Simulation summary

[PET-MAD-S 1.6 (machine-learned potential)] IrTiO4 (Pmn2_1), neutral Ir-on-Ti antisite, 48-atom cell, chemical potentials of the pure elements: defect formation energy = 7.22 eV
[DFT (LDA)] MgPt2La2 (P4/mbm): density of states within about 0.4 eV of the Fermi level = 0.691 states/eV per atom, shear modulus (Hill average) = 29.56 GPa, Young's modulus (Hill average) = 79.86 GPa, elastic constant C11 = 109.5 GPa, elastic constant C12 = 70.19 GPa, elastic constant C13 = 79.02 GPa
[DFT-r2SCAN] Nb4WMo5 (P4/mmm), (110) surface, 6.8 Å film: work function = 4.62 eV
[MS-PBEl] Zr3O2 (R-3c), (10-11) slab, slab thickness = 9.2 Å: density of states within about 0.2 eV of the Fermi level = 0.552 states/eV per atom